formula & space group & theory & result \\
\hline
Cu6GaSi & P-6m2 & DFT (r2SCAN) & CIELAB a* 9; b* -6 \\
Co2PtS4 & Fd-3m & DFT (r2SCAN) & b* 0.00 \\
τ-Zr2Co21B6 & - & DFT (r2SCAN) & CIELAB a* -2 \\
CuNi2O4 & Fd-3m & r2SCAN+U & b* 4 \\